Computed values

1. Ti2N [P42/mnm], Sn migration by the vacancy mechanism, on Ti's site, paired with a vacancy of Ti: optB86b-vdW on r2SCAN geometries (remark: the same calculation in r2SCAN missed its lab check) activation energy for diffusion with a frozen-in vacancy concentration 0.85 eV
2. adsorbate-free (111) surface of CoSi2 with Si/Co/Si as its top three atomic layers, N atom (bonded to H, C and Si, and to Si of the surface) of intact adsorbed SiH2(NHtBu)2, coverage 0.91 per nm²: PBEsol ΔSCF on r2SCAN+rVV10 geometries (remark: not checked against measurements; at best metastable, as a reacted form is lower) core-level N 1s binding-energy shift (relative to N bonded to H, C and Si in gaseous SiH2(NHtBu)2, after adding the adsorbate-free surface's work function) 0.78 eV
3. Rh(111) (clean surface), C atom (in C2H5Zn; bonded to 2 H, C and Zn) of the adsorbed product of the step ZnEt2 → ZnEt* + Et*, coverage 1.01 per nm²: PBEsol ΔSCF on r2SCAN+rVV10 geometries (remark: not checked against measurements; the product may have lower forms) core-level C 1s binding-energy shift (relative to C bonded to 2 H, C and Zn in gaseous ZnEt2, after adding the adsorbate-free surface's work function) -1.31 eV
4. wurtzite AlN co-doped with Be (12.5% of cation sites) and Ti (12.5% of cation sites), stress-free, one quasi-random Al36Be6Ti6N48 cell, single domain: r2SCAN+rVV10 frozen-ion piezoelectric stress coefficient e33 -0.54 C m⁻², ionic contribution to the piezoelectric coefficient e33 2.70 C m⁻², clamped-ion C33 441 GPa